First-principles data

Compound & Space group & System & Functional & Remark & Result \\
\hline
orthorhombic mercury zinc oxide (HgZn2O3) & #43 & In_Zn (site 1 of 3), 1 in 8 & SevenNet-0 (machine-learned potential) & - & substitution energy E_sub -0.3 eV \\
tetragonal CaFAt & #129 & sheet, 2 layers & HSEsol & - & ionization energy 6.3 eV \\
hexagonal Ba-Cu-Al compound BaCu2Al & #194 & (10-10) face, 3.7 Å film & PBEsol & doubtful & DOS near EF (about ±0.2 eV) 0.712 states/eV per atom \\
tetragonal Cs2MoOF5 & #107 & (100) face, 12.9 Å film & r2SCAN & - & EA 3.4 eV \\
Sr2IrGe & Amm2 & - & PBEsol & - & DOS near EF (about ±0.2 eV) 0.597 states/eV per atom; mean Fermi velocity ⟨vF⟩ 3.794 10⁵ m/s; Hill shear modulus 20.10 GPa; isotropic Young's modulus in the Voigt–Reuss–Hill (VRH) scheme 52.58 GPa; ν_VRH 0.308; longitudinal sound velocity vl (polycrystalline) 3.285 km s⁻¹ \\
Zr2InC & R-3m & neutral Zr-on-In antisite, 52-atom cell, from the pure elements & r2SCAN & - & ΔEf 1.6 eV \\
monoclinic AlB3P3As & #6 & Si_As, 1 in 8 & r2SCAN+D3(BJ)-ATM & - & substitution energy E_sub 0.8 eV \\
rhombohedral SnGe2Si4 & #160 & V_Si^0 (site 5 of 8), 42-atom cell, from the pure elements & HSE06 & doubtful: it includes the strain energy of another functional's geometry & ΔEf 1.9 eV \\
tetragonal silver thallium indium sulfide (Ag2TlInS4) & #82 & - & M06-SX & - & electron band mass 0.13 mₑ \\
D022 TaNi3 & #139 & - & LDA & - & DOS near EF (about ±0.2 eV) 0.369 states/eV per atom; mean Fermi velocity ⟨vF⟩ 4.450 10⁵ m/s \\
HfFe6Zn6 & C2/m & neutral Fe vacancy (site 2 of 2), 26-atom cell & r2SCAN & - & DOS near EF (about ±0.4 eV) 0.605 states/eV per atom; spin polarisation near the Fermi level -31.14 %; total magnetic moment per cell 25.79 μB; maximum atom-resolved spin moment 2.771 μB \\
Li2InGaS4 & I-4 & Pb substituting for Ga, 1 in 4 & r2SCAN & doubtful & total magnetic moment per cell 0.111 μB; maximum atom-resolved spin moment 0.018 μB \\